{"compound": "CH₂OH adsorbed on a (211) iridium surface already carrying 1.6 ethylcyclopentadienyl ligands per square nanometer", "system": "supercell area of 1.82 nm²", "method": "rev-vdW-DF2", "shortest bond from adsorbate C to surface Ir [Å]": 2.06, "shortest bond from adsorbate O to surface Ir [Å]": 2.26, "C-H bond length within the adsorbate [Å]": 1.10, "C-O bond length within the adsorbate [Å]": 1.50, "O-H bond length within the adsorbate [Å]": 0.98}
{"compound": "clean GaN(112̄0) surface", "system": "reaction AsH3(g) → AsH2* + H* (dissociative adsorption; AsH2 goes to the Ga atom and H to the N atom) at two bonded surface atoms (bare Ga and bare N), cell area 1.14 nm²", "method": "r²SCAN+rVV10", "remark": "not checked against measurements", "adsorption energy before reaction (negative if bound) [eV]": -0.87, "reaction energy (from the separated reactants to the product) [eV]": -1.81}
{"compound": "a Si dangling bond (backed by two N and one O) with As in place of the Si near the interface of Si2N2O on Si(001)", "system": "3.4 Å into the amorphous Si2N2O from interface 2", "method": "HSE06", "remark": "one site in one model", "net spin moment (charge state -1) [μB]": 1, "length of the As atom's shortest bond, to N (charge state -1) [Å]": 1.866, "intrinsic atomic orbital (IAO) charge of the As atom (charge state -1) [e]": 0.71, "largest Hirshfeld spin of one atom, on As (charge state -1) [μB]": 0.60}
{"compound": "GaF₃(011̄2) plus one GaF₃ unit", "system": "reaction Ga(C2H5)2* + F* + C2H6(g) → Ga(C2H5)3* + HF(g) at the added Ga atom (originally bonded to 6 F), 2.01 nm² supercell", "method": "ωB97M-V//r²SCAN+rVV10", "remark": "not checked against measurements; a state may be metastable", "reaction energy of the ligand's uptake [eV]": 1.80}
{"compound": "amorphous In-Ga-Zn-O (In:Ga:Zn = 2:3:1)", "system": "O atom (bonded to 2 Ga and 1 Zn; 2.94 Å from the defect) at interstitial H (charge -1; as a hydroxyl; nearest metals Ga at 2.3 Å, Zn at 2.5 Å, In at 2.6 Å, Ga at 3.1 Å and In at 3.1 Å)", "method": "r²SCAN", "remark": "such values missed their lab check; a learned potential made the glass; metals trap two of the electrons, and in HSE06 such forms are almost never as stable as charge +1; includes a lasting rearrangement of the glass", "quadrupole coupling C_Q of ¹⁷O [MHz]": -5.44, "field-gradient asymmetry η": 0.84}
{"compound": "β-gallia", "system": "In–Mg complex (In_Ga–Mg_Ga), charge 0, spin 1/2, on the Ga site with 6 O at a mean 2.00 Å and the Ga site with 6 O at a mean 2.00 Å, about C1 symmetry, nucleus: In with 6 O at 2.08 to 2.20 Å, part of the defect, 4.8 Å from the atom with the most spin", "method": "PBEsol on HSE06 geometries", "quadrupole coupling eQVzz/h of ¹¹⁵In [MHz]": 124, "net spin on the atom (in its Voronoi cell) [electrons]": 0.001}
{"compound": "cobalt disilicide (CoSi₂)", "space_group": "Fm3̄m, No. 225", "system": "dissolved Hf, element-rich limits at μi = μi(pure element) or where a vacancy formation energy reaches zero, other compounds neglected", "method": "PBEsol on r²SCAN geometries", "remark": "the same calculation in r2SCAN missed its lab check; this route is in doubt", "equilibrium activation energy of diffusion by Co vacancies, from its most stable site (Co-rich) [eV]": 7.23, "equilibrium activation energy of diffusion by Co vacancies, from its most stable site (Si-rich) [eV]": 2.89}
{"compound": "Ru₂Al₃", "space_group": "I4/mmm, No. 139", "system": "S trapped at a vacancy of Al, energetically preferred site on the Al sublattice", "method": "RPBE on rescaled r²SCAN geometries", "remark": "not checked against measurements", "log10 of the vacancies per host atom needed to trap half of the S (100 °C)": -58.8, "log10 of the vacancies per host atom needed to trap half of the S (400 °C)": -32.9, "log10 of the vacancies per host atom needed to trap half of the S (800 °C)": -20.9}